isolated Cu adatom on Ta(110) whose top layer contains Cr at a fraction of 1/4 / RPBE (remark: the same calculation in r2SCAN+rVV10 missed its lab check on metal adatoms; the added element's arrangement is assumed) / Eb of the adatom relative to the free atom (negative = bound): -3.309 eV